First-principles data

Compound	Symmetry	System	Functional	Smallest eigenvalue of the on-site force-constant matrix of Pt [eV/Å²]	Intermediate principal on-site spring constant k_mid of platinum [eV/Å²]	Largest eigenvalue of the on-site force-constant matrix of Pt [eV/Å²]
3C-SiC	F-43m	Pt_{i}, q = +2	r2SCAN	16.1	31.8	39.9
Ge-I	-	Pt_{i}, neutral charge state	r2SCAN	1.8	7.1	7.1